DFT results

AgCuSc2Se4 (space group I-42m)
functional: vdW-DF-cx
enthalpy of formation: -0.92 eV per atom

GeSi$_{6}$C (space group R3m), at 5 GPa
functional: MS1
near-Fermi-level density of states (DOS, window half-width ≈ 0.2 eV): 0.029 states/eV per atom